When gas-phase SiBrI3 fragmenting into SiBrI2 and atomic iodine is calculated with r2SCAN-D4//ωB97X-D3(BJ) (remark: not checked against measurements), the dissociation energy at 0 K is 2.71 eV. When the gas-phase dissociative ionization e⁻ + SiMe2(SiH3) → SiMe2⁺ + SiH3 + 2 e⁻ is calculated with r2SCAN-D4//ωB97X-D3(BJ) (remark: not checked against measurements), the 0 K thermochemical limit for the reaction is 9.94 eV. When vacancy-compensated Mg-doped HfO2 (monoclinic, P21/c) with 3.12% Mg on cation sites and 1.56% vacancies on O sites (clamped to the polar phase's (001) plane at -1% biaxial strain, in its own lowest orientation, one quasi-random Hf31MgO63 cell) is calculated with r2SCAN+rVV10, the Q_Bader(Mg), mean is 1.76 e, the Q_Bader(Hf), mean is 2.71 e and the Q_Bader(O), mean is -1.36 e. When interstitial O in 4H-SiC (P63mc) (4H polytype, charge -1, spin 1/2, about Cs symmetry, nucleus: O with 1 C at 1.41 Å and 2 Si at 1.63 to 2.01 Å, part of the defect, 1.63 Å from the atom with the most spin) is calculated with HSE06 hybrid DFT (remark: this charge is never the stable one; probably depends on the cell's size), the oxygen-17 hyperfine interaction tensor eigenvalue closest to zero is -41.1 MHz, the ¹⁷O A-tensor eigenvalue of intermediate magnitude is -41.2 MHz, the ¹⁷O principal hyperfine coupling constant (largest in magnitude) is -42.2 MHz and the core contribution to the ¹⁷O Fermi contact term is -0.94 MHz. When the •Ge≡Ge3 defect near the SiO2/Ge(001) interface (0.7 Å into the Ge from interface 1, total charge 0, reaction: Ge• + H2 → Ge-H + H) is calculated with r2SCAN + transition-state theory with a kT/h prefactor (remark: one path at one site in one model; not checked against measurements), the log10 of the forward rate constant (s⁻¹) from the ZPE-corrected barrier at 125 °C is -5.0 and the log10 of the forward rate constant (s⁻¹) from the ZPE-corrected barrier at 400 °C is 2.5. When an O atom (bonded to 3 In and 1 Zn; 3.36 Å from the defect) at interstitial H (charge -1; as H on metal; nearest metals In at 1.8 Å, In at 2.0 Å, Ga at 3.2 Å, In at 3.3 Å and Zn at 3.5 Å) in a-InGaZnO (In:Ga:Zn = 10:1:1) is calculated with HSE06 on r2SCAN geometries (remark: such values missed their lab check; a learned potential made the glass; usually not the lowest form at this charge), the oxygen-17 quadrupolar coupling C_Q is 1.88 MHz. When the gas-phase dissociative electron attachment e⁻ + AlH2(NHtBu) → AlH(NHtBu) + H⁻ is calculated with r2SCAN-D4//ωB97X-D3(BJ) (remark: not checked against measurements), the 0 K thermochemical limit for the reaction is 2.76 eV. When randomly placed Cu atoms on Al sites in CuAl (C2/m) (6.0 per 100 lattice sites, or 12% of the Al sites) is calculated with r2SCAN on PBEsol geometries, the density of states at the Fermi level is 0.21 states/(eV atom). We ran LAK on r2SCAN geometries on an O atom (bonded to 1 In and 2 Ga; 2.55 Å from the defect) at interstitial H (charge -1; as H on metal; nearest metals Ga at 1.8 Å, Zn at 1.9 Å, In at 2.0 Å, Ga at 3.3 Å and Zn at 3.7 Å) in a-InGaZnO (In:Ga:Zn = 2:2:1) (remark: such values missed their lab check; a learned potential made the glass; usually not the lowest form at this charge) and found that its oxygen-17 quadrupolar coupling C_Q is 3.34 MHz. When the attack of HF2⁻ in water that breaks the Si-Si bond of Si(OSiH3)(SiH3)2-SiH3 (a model cluster for native-oxide-covered silicon) (3 further explicit waters, etchant at 1 mol/L, direct path with no adduct) is calculated with ωB97M-V/C-PCM//B3LYP-D4 (remark: this method missed its lab check; B3LYP-D4 and ωB97M-V disagree, so the saddle may be misplaced; a lower path may exist), the Δ‡G at 25 °C (greatest increase from the reactants or any preceding local minimum) is 100.7 kJ/mol and the log10 of the per-bond transition state theory rate in s⁻¹ at 25 °C in 1 M etchant is -4.8. When the aqueous reaction between H3PO4 and Si(OH)3-F that breaks the Si–F bond (3 further explicit waters, etchant at 1 mol/L, an alternative to the lowest path found, associative path) is calculated with ωB97M-V/SMD//B3LYP-D4 (remark: this method missed its lab check), the Δ‡G at 25 °C (greatest increase from the reactants or any preceding local minimum) is 77.9 kJ/mol. When ion-pair production in the gas phase (e + SiHF2Cl → SiHF2⁺ + Cl⁻ + e) is calculated with ωB97M-V//ωB97X-D3(BJ) (remark: not checked against measurements), the 0 K thermochemical limit for the reaction is 9.75 eV. When Li2MgTl (#225) (r2SCAN structure) is calculated with r2SCAN + spin-orbit coupling, the areal ballistic conductance for transport normal to the (001) plane is 0.580 ×10¹⁵ S/m², the areal ballistic conductance for transport normal to the (110) plane is 0.604 ×10¹⁵ S/m² and the areal ballistic conductance for transport normal to the (111) plane is 0.620 ×10¹⁵ S/m². We ran r2SCAN meta-GGA on SiGe (F-43m) with In on 1.56% of the Si sites (3.7×10²⁰ cm⁻³) (ordered alloy, periodic array of neutral dopants, at the undoped r2SCAN lattice, no spin-orbit coupling) (remark: not checked against measurements) and found that its energy difference between the valence band edge and the Fermi level (Ev − EF) is 0.181 eV and its depth of the Fermi level below the CBM is 0.869 eV. We ran ωB97M-V/SMD//B3LYP-D4 on the second transition state in the aqueous cleavage of the Si-H bond of Si(OH)2F-H by OH⁻ (3 further explicit waters, etchant at 1 mol/L, associative path; at this point: Si-H breaks) and found that its Si–H(leaving group) Wiberg bond index is 0.19, its partial charge on the central Si from IAO population analysis is 1.90 e and its partial charge on the leaving hydrogen from intrinsic atomic orbital analysis is -0.44 e. When the reaction C5H7O2* + H2 → Hacac + H* at a full inhibitor layer of acetylacetone (enol) (bound by Hacac → C5H7O2* + ½ H2; 2.5 per nm²) on clean Ru(0001) (1.57 nm² cell) is calculated with r2SCAN+rVV10 (remark: this method missed its lab check on layers' densities and losses), the TS energy relative to separated reactants is -0.13 eV, the highest energy barrier from a minimum lying on the path itself is 0.63 eV, the reaction energy to the adsorbed products, relative to the separated reactants is -0.20 eV, the overall energy change of reaction from isolated reactants to isolated products is 1.75 eV, the overall energy change from isolated reactants to isolated products (with annealing of the surface) is 1.42 eV and the gaseous product desorption energy is 1.95 eV. When gas-phase BH homolysis to B and H is calculated with CCSD(T)//ωB97X-D3(BJ) (remark: not checked against measurements), the dissociation energy at 0 K is 3.50 eV. When heavily H-doped ZnO (P6₃mc) at a doping level of 8.8×10²⁰ cm⁻³ (2.08% of O replaced) (periodic array of neutral dopants, at the undoped r2SCAN lattice, site symmetry 3m, no spin-orbit coupling) is calculated with r2SCAN meta-GGA (remark: not checked against measurements; another form is close in energy, and other methods may prefer it), the electron Fermi energy (EF − Ec) with the donors replaced by host atoms and their electrons compensated by jellium is 1.064 eV. We ran HSE06 hybrid DFT on an O vacancy (charge +1; the missing O was bonded to 2 In and 1 Ga; nearest metals In at 1.9 Å, In at 2.0 Å, Ga at 2.8 Å, In at 3.2 Å and In at 4.0 Å) in a-InGaZnO (In:Ga:Zn = 4:1:1) (remark: not checked against measurements; a learned potential made the glass; it may ionize in a larger cell) and found that its ΔE vs. the mean of the q+1 and q−1 charge states (state q never stable if ΔE > 0) is 0.70 eV. When the aqueous conversion of [Mn(C2H3O2)(H2O)4]⁺ (distorted octahedral, sextet, ligand bound by 2 carboxyl O) to [Mn(C2H3O2)(H2O)5]⁺ (octahedral, sextet, ligand bound by 1 carboxyl O) (balanced by liquid water; ligand, in any protonation state: acetate) is calculated with r2SCAN-D4/SMD//B3LYP-D4 with no outer waters (remark: not checked against measurements), the ΔG°(25 °C) is -0.6 kJ/mol. We ran RPBE ΔSCF on r2SCAN+rVV10 geometries on a surface Co atom (bonded to 6 Si, and to C and Al of the adsorbate; level with the adsorbate-free surface's top heavy atom) beside intact adsorbed AlEt3 on clean Si-Co-Si trilayer-terminated CoSi2(111) (coverage 0.91 per nm²) (remark: its lab check passed, but had no case like this; at best metastable, as a reacted form is lower) and found that its Co 2p3/2 core-level shift with respect to the substrate line is -0.11 eV. When heavily selenium-doped ZnO (P63mc, 6.25% of the oxygen replaced, 2.6×10²¹ dopant atoms/cm³) (periodic array of neutral dopants, at the undoped r2SCAN lattice, no spin-orbit coupling) is calculated with r2SCAN meta-GGA (remark: not checked against measurements), the change in CBM energy due to doping, with the host atom cores as reference is 0.179 eV, the conduction-band-edge spectral weight after doping is 92 % and the selenium character of the conduction band edge is 2.4 %. We ran r2SCAN+rVV10 on a Ti atom (in Cl2Ti; bonded to 2 Cl, and to 4 Mo of the surface) of reacted TiCl4 (split into Cl2Ti (on Mo) and 2 × Cl (on Mo)) on clean Mo(110) (coverage 0.89 per nm²) (remark: other products may be lower) and found that its interatomic distance between bonded Ti and Cl atoms is 2.34 Å, its d_min(Ti_ads–Mo_surf) is 2.60 Å, its length of the longest bond from titanium to surface molybdenum is 3.01 Å and its height above the topmost non-hydrogen atom of the adsorbate-free surface is 2.1 Å. We ran optB88-vdW//rev-vdW-DF2 on CH3F adsorbate on the silicon-terminated (112) face of tetragonal-phase WSi2 (remark: the same calculation in rev-vdW-DF2 missed its lab check on binding energies) and found that its harmonic free energy of adsorption at 10 Pa and 200 °C is 0.70 eV, its harmonic free energy of adsorption at 10 Pa and 300 °C is 0.89 eV and its harmonic free energy of adsorption at 10 Pa and 400 °C is 1.07 eV.